DFT results

LiMgRuAl [F-43m] | DFT-r2SCAN | enthalpy of formation -0.3 eV atom⁻¹
RbGa3F8 [P2/m] | r2SCAN+rVV10 | enthalpy of formation -2.7 eV atom⁻¹
MgTi4C2N3 [P3m1], dilute Cu solute | DFT-r2SCAN | solution energy of Cu 1.71 eV | enthalpy of solution of Cu at saturation 1.82 eV | misfit volume of Cu 7.1 Å^3 | enthalpy of solution at saturation relative to that from the pure element 0.11 eV
Ta7BS2 [I4/mmm] | r2SCAN+rVV10 | density 13.46 g/cm3 | energy above the convex hull of competing phases 148 meV per atom | atomization energy per atom 7.58 eV atom⁻¹ | DOS at EF 0.50 per eV per atom
Ir5Si4 [P2/m], (210) surface plane | DFT-r2SCAN | specific surface energy 1.8 J m⁻²
Ca3Hf5O3N5 [P4/mmm] | DFT-r2SCAN | enthalpy of formation -2.3 eV atom⁻¹
NiMnF8 [Imm2] | r2SCAN+rVV10 | max. atomic moment 2.25 Bohr magnetons | saturation magnetisation μ_0M_s 0.00 T | ferromagnetic stabilization energy relative to the lowest competing magnetic order -1.2 meV per magnetic atom
CsRbSiTe3 [P21/c] | DFT-HSE06 | calculated minimum direct energy gap 1.76 eV
LuAgI4 [P2/c], (010) surface plane | DFT-r2SCAN | specific surface energy 0.1 J m⁻²
(H3O)SbTe3O12 [R3m] | DFT-r2SCAN | calculated band gap Eg 1.5 eV
PtTlSb [F-43m] | r2SCAN+rVV10 | average volume per atom 23 Å³/atom
Ca3CdO4 [Pm-3m] | DFT-HSE06 | calculated minimum direct energy gap 3.46 eV
TlInSe2 [I-42d], (312) surface plane | r2SCAN+rVV10 | specific surface energy 0.4 J m⁻²
YOI [P4/nmm] | an estimate of Ce³⁺'s light (r2SCAN+U ΔSCF and a learned potential's force constants) | estimated Stokes shift of the Ce³⁺ emission 0.14 eV | estimated FWHM of each of the two Ce³⁺ emission bands at 300 K 152 meV
TiNiAl5 [P4/mmm], interstitial He (He_i) | DFT-r2SCAN | M_tot(host cell + one He atom) − M_tot(host cell) 0.00 Bohr magnetons
BN [R3m] | r2SCAN+rVV10, without spin-orbit coupling, averaged at 300 K, over all directions | average effective mass of holes 0.86 m₀